Simulation summary

According to r²SCAN+rVV10, a surface O atom (bonded to H and Si, and to Hf of the adsorbate; level with the adsorbate-free surface's top heavy atom) beside the adsorbed product of the step O-Hf(NEtMe)3* + H2O2 → O-Hf(NEtMe)2(OOH)* + HNEtMe (earlier: Hf(NEtMe)4 binds at O-H and loses NEtMe as HNEtMe) on hydroxylated α-cristobalite SiO2(101) (single silanols, 4.9 OH/nm²) (adsorbed at an areal density of 0.61/nm²) (remark: the product may have lower forms) has an oxygen–hydrogen bond length of 0.96 Å, an oxygen–silicon bond length of 1.65 Å and a surface–adsorbate O–Hf bond length of 2.48 Å.